Simulation summary

compound; symmetry; system; functional; remark; ionization potential [eV]; expt.
ferroelectric LiTaO3 (11-20) surface; -; 5.1 Å thick film; PBE0@PBE; -; 7.90; -
rhombohedral In2O3 (0001) surface; -; 4.9 Å thick film; r2SCAN; -; 5.69; In2O3 (Ia-3): ionisation energy = 8.15 eV
B2 CsH (110) surface; -; 8.2 Å thick film; PBEsol; -; 2.84; -
Ga3PAs2 (10-10) surface; P6_3mc, hexagonal; 10.2 Å thick film; HSE06@PBE; -; 5.29; -
zinc-blende BP (110) surface; F-43m, cubic; 9.6 Å thick film; HSE06; -; 6.05; -
KO3Cl (100) surface; Pnma, orthorhombic; 20.7 Å thick film; HSE06@PBE; -; 7.64; -
Zn4S3Se; P3m1; (11-20) surface, 5.7 Å film; PBEsol; -; 6.13; -
CuPt-ordered InGaSb2 (11-20) surface; -; 4.5 Å thick film; PBE; -; 4.85; -
Al2Ga2Te2SeS; -; 2D form; r2SCAN; doubtful; 5.19; -
Sb6Se2Te7; C2/m, monoclinic; 2D form, 1L nanosheet; rev-vdW-DF2; -; 5.31; -
HfZrO4 (010) surface; P2_1/m, monoclinic; 7.2 Å thick film; LDA; -; 6.31; -
CrGaS2Br2; Pmm2; sheet, 2 layers; PBE; doubtful; 6.12; -
InN (11-20) surface; -; 7.1 Å thick film; HSE06; -; 5.87; -
Na2ReI6; -; 2D form; PBE; -; 6.04; -
Ga2TeSe; P6_3mc, hexagonal; 2D form, 4-layer slab; HSE06@PBE; doubtful; 4.58; -
Ge4TeSe3; -; 2D form; vdW-DF-cx; -; 4.54; -
Mg2ZnO3 (10-10) surface; P-3m1, trigonal; 5.1 Å thick film; HSE06@PBE; -; 7.18; -
InAlGaSe2S; -; 2D form; HSE06@PBE; doubtful; 6.28; -
In2GaAl2P5 (010) surface; Cm, monoclinic; 6.0 Å thick film; PBE; -; 5.46; -
ZnTlGaO4 (11-20) surface; R3m, rhombohedral; 5.1 Å thick film; PBEsol; -; 5.88; -
HfZrNi2Sn2 (11-20) surface; R3m, rhombohedral; 4.2 Å thick film; PBE; -; 3.87; -
In3GaSe4; Cm, monoclinic; 2D form, 2-layer slab; LDA; doubtful; 5.52; -
Sb2Te2Se; -; sheet; PBE; doubtful; 5.02; -
SnGe (110) surface; F-43m, cubic; 10.8 Å thick hydrogen-passivated film; PBEsol; -; 4.40; -